{"formula": "SrAl2S4", "sg": "I422", "xc": "r2SCAN+rVV10", "formation energy [eV/atom]": -1.68}
{"formula": "Rh2CdH2", "sg": "I4/mmm", "xc": "DFT-r2SCAN", "formation energy [eV/atom]": -0.03}
{"formula": "rock-salt ScSb", "sg": "Fm-3m", "xc": "DFT-PBEsol", "ρ(300 K) [micro-ohm cm]": 15.2}
{"formula": "PoO2", "sg": "P-3m1", "xc": "r2SCAN+D4", "calculated band-gap energy [eV]": 0.70}
{"formula": "GeO₈Zn₆", "sg": "Fm3̄m, #225", "xc": "DFT-r2SCAN", "calculated density [g/cm^3]": 6.43, "cohesive energy (E_coh) [eV/atom]": 3.97}
{"formula": "GeMg₃N", "sg": "Pm3̄m, #221", "xc": "DFT-PBEsol", "mean atomic volume [Å³ per atom]": 15.2}
{"formula": "KNaB2O4", "sg": "C2", "xc": "DFT-HSE06", "remark": "without LO-TO splitting", "top zone-centre optical mode [cm-1]": 1579}
{"formula": "Mg2NiGeO5", "sg": "Cm", "xc": "DFT-r2SCAN", "total magnetic moment per atom [Bohr magnetons per atom]": 0.00}
{"formula": "CdKSb", "sg": "Pnma, #62", "xc": "r2SCAN+rVV10", "mean atomic volume [Å³ per atom]": 29.7}
{"formula": "I₂SZr₂", "sg": "P3̄m1, #164", "xc": "DFT-PBE", "calculated band-gap energy [eV]": 0.00}
{"formula": "filled skutterudite P₁₂Ru₄Y", "xc": "DFT-r2SCAN", "calculated density [g/cm^3]": 5.50, "signed distance to the hull of all other phases (positive above) [meV atom⁻¹]": 50, "cohesive energy (E_coh) [eV/atom]": 4.83, "total DOS at the Fermi energy [per eV per atom]": 0.24}
{"formula": "K2SrIr", "sg": "P-3m1", "xc": "DFT-r2SCAN", "formation energy [eV/atom]": -0.15}
{"formula": "Bi₂Li₃Y", "sg": "Pmn2₁, #31", "xc": "r2SCAN with spin-orbit coupling", "Eg (r2SCAN+SOC) [eV]": 0.37}
{"formula": "AlPtTh", "sg": "P6̄2m, #189", "xc": "r2SCAN, from the Fermi surface", "average Drude plasma frequency [eV]": 2.72}
{"formula": "In2O2(CO3)", "sg": "Cmcm", "xc": "DFT-HSE06", "calculated minimum direct band gap [eV]": 3.87, "calculated density [g/cm^3]": 6.04, "signed distance to the hull of all other phases (positive above) [meV atom⁻¹]": 92}
{"formula": "GeMn₂Rh₄Sn", "sg": "R3̄m, #166", "xc": "DFT-r2SCAN", "mean atomic volume [Å³ per atom]": 14.5}